DFT results

gas-phase reaction Zn(CH3)2 + CH3OH → Zn(CH3O)(CH3) + CH4; ωB97X-D3(BJ); entropy change of the reaction at 298 K and 1 bar: -7.5 J/(mol K); ΣZPE(products) − ΣZPE(reactants): -0.7 kJ/mol
wurtzite AlN, 180° domain wall, (31-40) wall plane, IDB* structure, kink-kink separation 3.5 cells, kink-mediated wall motion using the existing kinks; r2SCAN+rVV10 (remark: not checked against measurements); domain wall formation energy per unit area: 285.8 mJ/m²; DW migration barrier (whole wall, one step): 147.5 mJ/m²; activationless field for motion of the whole domain wall at 0 K: 27 MV/cm; polarization difference across the domain wall: 269.7 μC/cm2
amorphous In-Ga oxide (In:Ga = 3:1), O atom (bonded to 2 In and 1 Ga; 3.33 Å from the defect) at an O vacancy (charge 0; the missing O was bonded to 2 In and 2 Ga; nearest metals Ga at 1.8 Å, In at 1.9 Å, Ga at 2.2 Å, In at 2.7 Å and Ga at 3.3 Å); r²SCAN (remark: not checked against measurements; a learned potential made the glass; it may ionize in a larger cell; with the core hole its sign may differ); initial-state chemical shift of the O 1s binding energy from its mean in the defect-free film: -0.36 eV; initial-state contribution to the O 1s binding energy shift, referenced to the same atom with no defect present: -0.19 eV
the gas-phase reaction Si(NHiPr)(NMe2)3 → Si(NMe2)3 + NHiPr; a collision-limit estimate on r2SCAN-D4//PBE0-D3(BJ) (remark: not checked against measurements); upper-limit estimate of log10(k_∞ / s⁻¹) at T = 200 °C: -23.2; upper-limit estimate of log10(k_∞ / s⁻¹) at T = 300 °C: -15.4; upper-limit estimate of log10(k_∞ / s⁻¹) at T = 400 °C: -9.9
gas-phase elimination of an atomic fluorine anion from SiH2F⁻ to leave SiH2; ωB97M-V//ωB97X-D3(BJ) (remark: not checked against measurements); reaction energy for dissociation at 0 K: 3.47 eV
second transition state in the aqueous cleavage of the Si-Si bond of Si(SiH3)3-SiH3 (a cluster model of silicon) by OH⁻, 3 further explicit waters, etchant at 1 mol/L, direct path with no adduct; at this point: H transfer; ωB97M-V/SMD//B3LYP-D4; Wiberg bond index of the Si–Si bond to the leaving group: 0.03; net atomic charge of the silicon centre from intrinsic atomic orbitals: 0.49 e; charge of the departing Si atom in the intrinsic atomic orbital basis: -0.08 e
gaseous HfS, name: hafnium monosulfide; B2GP-PLYP-D3(BJ)//ωB97X-D3(BJ) (remark: not checked against measurements; includes a large, rough spin-orbit shift; spin-contaminated); vertical first electron affinity: 0.92 eV; adiabatic EA: 1.02 eV; VDE of the anion: 1.13 eV
aqueous cleavage of the In-O bond of In(OH)2(H2O)-OGa(OH)2(H2O) (a cluster model of an oxide of In, Ga, Zn or Sn, such as IGZO or ITO) by oxalic acid, explicit solvation by 3 further H2O, 1 mol dm⁻³ etchant, mechanism in which the metal first coordinates the new ligand; ωB97M-V/SMD//B3LYP-D4 (remark: this method missed its lab check; the metal has fewer neighbors than in many solids, so may react far more easily than its film; the metal may hold too few waters; ωB97M-V's barriers on metals are below measured ones; forms with a further bridge, which can be much lower, were left out); ΔG‡(25 °C, largest rise from reactants or any earlier minimum): 71.8 kJ/mol; log10(k_Eyring/s⁻¹) per bond at 25 °C with 1 mol/L etchant: 0.2
gaseous (1,5-cyclooctadiene)(ethylcyclopentadienyl)iridium (Ir(EtCp)(cod)), C atom (bonded to H, 2 C and Ir; C-C 1.44 to 1.53 Å, C-Ir 2.11 Å; one of 4 alike), isolated molecule; PBEsol ΔSCF on r2SCAN+rVV10 geometries (remark: its lab check passed, but lacked some of these elements); carbon 1s ionisation energy referred to the vacuum level and calibrated against one measured line: 289.46 eV; C 1s BE shift from C with 4 bonded H neighbors in CH4 vapor: -1.38 eV
In2O3 in the amorphous state, O atom (bonded to 3 In at 2.04 to 2.15 Å), non-defective cell, melt-quench realization 2; HSE06 on r2SCAN geometries (remark: such values missed their lab check; a learned potential made the glass); ¹⁷O NMR quadrupolar coupling parameter C_Q: 5.51 MHz
the reaction Al(C2H5)(Cp)* → Al(C2H5)* + (Cp)* on Al/Rh-terminated RhAl(110); r2SCAN+rVV10//rev-vdW-DF2 (remark: this method puts whole depositions too far uphill); reaction energy with each species adsorbed separately: 0.12 eV
NH2/NH-terminated a-Si3N4 (4.3 NH2 nm⁻², 4.3 NH nm⁻²), etch step (*N)SiF3 + HF(g) + H2O(g) → *NH + H2O(g) + SiF4(g) (HF breaking the last Si-N back bond, with H2O as the proton's relay; once the site has reacted with 2 HF; the site also has a dative bond to *NH2), scission of the 1.72 Å bond at five-coordinate Si, initially bound to F (1.61, 1.61, 1.63 Å) and N (1.72, 2.15 Å), 1.16 nm² cell; rev-vdW-DF2//r2SCAN+rVV10 (remark: r2SCAN+rVV10 missed its lab check on barriers; a higher saddle may lie on the way; its edge-sharing tetrahedra may be unusually reactive; one patch of a glass that a learned potential made; one site of one small amorphous model; the surface is metastable, as it has a lower form); activation barrier relative to the adsorbed reactants: 1.34 eV; E(TS) − E(separated reactants): 0.24 eV; reverse activation barrier with respect to the adsorbed final state: 1.99 eV; overall activation energy (maximum energy rise from any state to any later state, desorption included): 1.34 eV
Ga2O3 in the amorphous state, O atom (bonded to 3 Ga; 3.67 Å from the defect) at an O vacancy (charge +2; the missing O was bonded to 3 Ga; nearest metals Ga at 2.0 Å, Ga at 2.1 Å, Ga at 2.7 Å, Ga at 3.0 Å and Ga at 3.0 Å); LAK on r2SCAN geometries (remark: such values missed their lab check; a learned potential made the glass); ¹⁷O NMR quadrupolar coupling parameter C_Q: 2.79 MHz
free pair of neutral lithium and ruthenium atoms, lowest-lying state found, central collision (b = 0), energy in the centre-of-mass frame; scalar-relativistic ωB97M-V (remark: not checked against measurements); turning-point distance for a collision energy of 1000 eV: 0.3198 Å; turning-point distance for a collision energy of 3000 eV: 0.1861 Å
dissociation of adsorbed BHCl into adsorbed BCl and H on Co(0001); rev-vdW-DF2; length of the breaking B-H bond in the transition state: 1.77 Å; magnitude of the imaginary frequency at the transition state in the rigid-slab approximation: 503 cm^-1; net atomic Bader charges summed over the adsorbate in the transition state: -0.19 e; zero-point energy correction to the forward activation energy: -0.07 eV
1,3-dimethylimidazol-2-ylidene adsorbed on Ru(0001), with a quarter layer of O in hcp hollows (2×2), molecular adsorption, coverage 0.99 nm⁻²; rev-vdW-DF2 (remark: not checked against measurements; a bond of the surface opens); adsorbate binding energy E_b (more negative = stronger binding): -2.52 eV